{"compound": "Sb2Te2Se on HfS2", "method": "r2SCAN+rVV10 with HSE06 band edges", "remark": "this method failed a lab check: barrier for holes", "hole barrier from HfS₂ into Sb₂Te₂Se [eV]": -1.546}
{"compound": "β-(Al₀.₁₂₅Ga₀.₈₇₅)₂O₃–β-(Al₀.₇₅Ga₀.₂₅)₂O₃ heterointerface on β-Al₁.₂₅Ga₀.₇₅O₃(2̄01)", "method": "a dielectric-dependent hybrid+SOC", "remark": "this method failed a lab check: barrier for holes", "hole barrier from β-(Al0.125Ga0.875)2O3 into β-(Al0.75Ga0.25)2O3 [eV]": 0.381}
{"compound": "crystalline Ru₃Re/a-Al₂O₃ stack, with 2 interfacial O atoms per nm²", "method": "DFT-r2SCAN", "remark": "a learned potential made the glass; this method failed its lab check", "effective work function (EWF) [eV]": 5.024}
{"compound": "c-BN (001) contacted by IrO₂", "method": "r2SCAN with HSE06 band edges", "remark": "this method failed its lab check", "Schottky barrier height for electrons [eV]": 3.09, "Schottky barrier height for holes [eV]": 2.69}
{"compound": "InP/In0.5Al0.125Ga0.375As on InP(110)", "method": "HSE06+SOC", "electron barrier from InP into In₀.₅Al₀.₁₂₅Ga₀.₃₇₅As [eV]": -0.183, "hole barrier from InP into In₀.₅Al₀.₁₂₅Ga₀.₃₇₅As [eV]": -0.383, "calculated band gap Eg of InP [eV]": 1.384, "calculated band gap Eg of In₀.₅Al₀.₁₂₅Ga₀.₃₇₅As [eV]": 0.819}
{"compound": "6H-SiC (0001) contacted by ScNi", "method": "r2SCAN with HSE06 band edges", "remark": "this method failed its lab check", "Schottky barrier height for electrons [eV]": 0.73, "Schottky barrier height for holes [eV]": 2.18}
{"compound": "Si (111) contacted by ErSb", "method": "r2SCAN with HSE06 band edges", "remark": "this method failed its lab check; 4f levels left out", "Schottky barrier height for electrons [eV]": 0.64, "Schottky barrier height for holes [eV]": 0.48}
{"compound": "AlW/a-Al₂O₃ stack", "method": "r2SCAN with HSE06 band edges", "remark": "a learned potential made the glass; doubtful", "Schottky barrier height for holes [eV]": 4.643}
{"compound": "trigonal Pr₂O₃ (0001)/cubic ZnSe (111)A", "method": "r2SCAN+rVV10", "W_sep [J m-2]": 1.33, "shortest film–substrate distance [Å]": 2.01, "interfacial dipole shift [eV]": -0.90}
{"compound": "crystalline ScTaN₂/a-HfO₂ stack, with 7 interfacial O atoms per nm²", "method": "DFT-r2SCAN", "remark": "a learned potential made the glass", "separated-electrode WF [eV]": 4.713}
{"compound": "α-GaGeTe (0001)/rhombohedral LaSb₅O₁₂ (101̄1)", "method": "r2SCAN+rVV10", "W_sep [J m-2]": 0.22, "shortest film–substrate distance [Å]": 3.05, "interfacial dipole shift [eV]": -0.85}
{"compound": "AlAs0.1875P0.8125/Al0.5625Ga0.4375As0.125P0.875 on GaP(001)", "method": "HSE06+SOC", "electron barrier from AlAs₀.₁₈₇₅P₀.₈₁₂₅ into Al₀.₅₆₂₅Ga₀.₄₃₇₅As₀.₁₂₅P₀.₈₇₅ [eV]": 0.257, "hole barrier from AlAs₀.₁₈₇₅P₀.₈₁₂₅ into Al₀.₅₆₂₅Ga₀.₄₃₇₅As₀.₁₂₅P₀.₈₇₅ [eV]": -0.196, "calculated band gap Eg of AlAs₀.₁₈₇₅P₀.₈₁₂₅ [eV]": 2.029, "calculated band gap Eg of Al₀.₅₆₂₅Ga₀.₄₃₇₅As₀.₁₂₅P₀.₈₇₅ [eV]": 2.091}
{"compound": "cubic VN (100)/TiO₂ (110) (P4₂/mnm) interface", "method": "r2SCAN+rVV10 with HSE06 band edges", "remark": "this method failed a lab check: a barrier's change between two metals on one substrate", "Schottky barrier height for electrons [eV]": 0.44, "Schottky barrier height for holes [eV]": 2.94}
{"compound": "orthorhombic SrSn (001)/trigonal HfS₂ (0001)", "method": "r2SCAN+rVV10", "remark": "this method failed a lab check: work of separation", "W_sep [J m-2]": 0.68}
{"compound": "R-3m LiCoO2(0001) on Pnnm FeSe2(001)", "method": "r2SCAN+rVV10", "W_sep [J m-2]": 0.71, "shortest film–substrate distance [Å]": 2.68, "interfacial dipole shift [eV]": -2.68}
{"compound": "P4/mbm Hf3Si2(100) on P-4m2 Ga2AsP(001) [zincblende (100)]", "method": "r2SCAN+rVV10", "remark": "this method failed a lab check: work of separation", "W_sep [J m-2]": 2.75}